With r2SCAN+rVV10, we obtain for the potassium tantalum nitride KTaN₂ (I4̄2d, #122) a rigidity modulus of 28 GPa and a Young's modulus (Y) of 74 GPa.
With PBE, we obtain for the zirconium nickel arsenide Zr₂NiAs₂ (P6₃/mmc, #194) a rigidity modulus of 68 GPa and a Young's modulus (Y) of 176 GPa.
Calculations on the beryllium aluminum oxide BeAl₂O₄ (P3̄m1, #164) with r²SCAN yield a rigidity modulus of 151.8 GPa and a Young's modulus (Y) of 372 GPa. Experiment gives BeAl2O4 (chrysoberyl, Pnma) a shear modulus of 160 GPa (single crystal, 298 K, isotropic average). Experiment gives BeAl2O4 (Pnma) a Young's modulus of 446 GPa.
With r²SCAN, we obtain for Hf2PdSb3 (P-4m2) a rigidity modulus of 39 GPa and a Young's modulus (Y) of 104 GPa.